{"compound": "amorphous gallium zinc oxide with an atomic Ga:Zn ratio of 5:1", "system": "Ga atom (bonded to 4 O; 3.00 Å from the defect) at an O vacancy holding two H (charge 0; as two H on metals; the missing O was bonded to 2 Ga and 1 Zn; nearest metals Ga at 1.7 Å, Ga at 1.9 Å, Zn at 2.0 Å, Ga at 3.0 Å and Ga at 3.2 Å)", "method": "LAK on r2SCAN geometries", "remark": "such values missed their lab check; a learned potential made the glass", "⁷¹Ga NMR quadrupolar coupling parameter C_Q [MHz]": 14.0}
{"compound": "amorphous indium gallium oxide with an atomic In:Ga ratio of 1:5", "system": "Ga atom (with a share of the trapped electrons; neighbours O at 1.88, 1.96, 2.02 and 2.06 Å; nearest metal Ga at 2.63 Å; 1.71 Å from the defect) at an O vacancy (charge 0; the missing O was bonded to 3 Ga; nearest metals Ga at 1.5 Å, Ga at 1.7 Å, Ga at 1.9 Å, Ga at 3.6 Å and Ga at 3.6 Å)", "method": "r²SCAN", "remark": "such values missed their lab check; a learned potential made the glass", "⁷¹Ga NMR quadrupolar coupling parameter C_Q [MHz]": -14.9, "EFG tensor asymmetry": 0.56}